Formula, Symmetry, Case, Theory, Result
VB, Pnma, "(001) surface, 6.4 Å film", DFT (r2SCAN), average nearest-neighbor distance 1.957 Å; film thickness t from the outermost nuclear positions 5.172 Å; minimum atomic pair distance r_min 1.702 Å
(100) Al1 Mg2 Na1 Se4 surface, "I-42m, No. 121", 15.7 Å slab, hybrid DFT (HSE06), average nearest-neighbor distance 2.480 Å; film thickness t from the outermost nuclear positions 15.44 Å; minimum atomic pair distance r_min 2.329 Å
(110) Fe1 Pt8 surface, "I4/mmm, No. 139", 11.7 Å slab, DFT (r2SCAN), average nearest-neighbor distance 2.686 Å; film thickness t from the outermost nuclear positions 9.658 Å; minimum atomic pair distance r_min 2.645 Å
Ga2TeSe, Pnma, "sheet, 1 layer", HSE06+D3, average nearest-neighbor distance 2.501 Å; height difference Δz between the highest and lowest atoms 5.121 Å; lattice parameter a 3.926 Å; b 6.770 Å
(110) Al2 Mn1 Ti1 surface, "P4/mmm, No. 123", 3.9 Å slab, DFT (r2SCAN), average nearest-neighbor distance 2.682 Å; film thickness t from the outermost nuclear positions 2.212 Å; minimum atomic pair distance r_min 2.670 Å
(100) Al1 Ni1 Ti2 surface, "I4/mmm, No. 139", 6.2 Å slab, DFT (r2SCAN), average nearest-neighbor distance 2.525 Å; film thickness t from the outermost nuclear positions 4.046 Å; minimum atomic pair distance r_min 2.424 Å
(010) Al1 Au1 Pr1 surface, "Pnma, No. 62", 4.5 Å slab, DFT (PBEsol), average nearest-neighbor distance 2.729 Å; film thickness t from the outermost nuclear positions 2.521 Å; minimum atomic pair distance r_min 2.597 Å
(110) Mo3 N4 Ta2 W1 surface, "P4mm, No. 99", 6.4 Å slab, DFT (r2SCAN), average nearest-neighbor distance 2.108 Å; film thickness t from the outermost nuclear positions 4.551 Å; minimum atomic pair distance r_min 2.035 Å
La2Pt6Zn, -, "(0001) film, about 12 Å thick (on the ordered crystal's own axes), with Pd for the outermost Pt", DFT (PBEsol), average nearest-neighbor distance 2.616 Å; height difference Δz between the highest and lowest atoms 9.800 Å; distance from a substituted site to the nearest host atom in the film 2.500 Å
Ag6 Ca1 Sr2, -, "thin film exposing the (10-10) face, t_film ≈ 7 Å, surface ∥ parent {11-20}_hex, Cd replacing the outermost Ag", DFT (PBEsol), average nearest-neighbor distance 2.925 Å; height difference Δz between the highest and lowest atoms 4.998 Å; distance from a substituted site to the nearest host atom in the film 2.814 Å
(001) In1 Po1 Rb1 surface, "Cmcm, No. 63", 8.3 Å slab, DFT (r2SCAN), average nearest-neighbor distance 3.293 Å; film thickness t from the outermost nuclear positions 5.766 Å; minimum atomic pair distance r_min 3.039 Å
(110) Mg1 Pd2 Zr1 surface, "P4/mmm, No. 123", 6.8 Å slab, DFT (r2SCAN), average nearest-neighbor distance 2.746 Å; film thickness t from the outermost nuclear positions 4.757 Å; minimum atomic pair distance r_min 2.675 Å
(110) Au3 Ga1 Mg4 surface, "P4/mmm, No. 123", 9.3 Å slab, DFT (r2SCAN), average nearest-neighbor distance 2.799 Å; film thickness t from the outermost nuclear positions 7.201 Å; minimum atomic pair distance r_min 2.766 Å
(11-20) O6 U1 V2 surface, "P-31m, No. 162", 7.4 Å slab, DFT (PBEsol), average nearest-neighbor distance 1.898 Å; film thickness t from the outermost nuclear positions 6.983 Å; minimum atomic pair distance r_min 1.806 Å
(110) O1 Zr2 surface, "Pnnm, No. 58", 11.4 Å slab, DFT (r2SCAN), average nearest-neighbor distance 2.256 Å; film thickness t from the outermost nuclear positions 10.55 Å; minimum atomic pair distance r_min 2.197 Å
(0001) Co1 Mn3 surface, "P63/mmc, No. 194", 7.8 Å slab, DFT (r2SCAN), average nearest-neighbor distance 2.300 Å; film thickness t from the outermost nuclear positions 5.877 Å; minimum atomic pair distance r_min 2.271 Å